Calculated properties

1. α-cristobalite SiO2(101) with 4.9 single silanols per nm², band of the Si-O stretch of OH bonded to Si (mixed with the motion of the slab's own bonds; the higher in wavenumber of 2 such; one mode per cell) at the reacting site after the step Ge-O-H* + HfCl4 → Ge-O-HfCl3* + HCl (earlier: GeCl4 binds at O-H and loses Cl as HCl, then H2O replaces the grafted group's Cl with OH, releasing HCl (three times)), 1.6 nm² cell: r2SCAN+rVV10 (remark: not checked against measurements; the product may have lower forms) infrared band strength per cell for out-of-plane polarisation 19 km/mol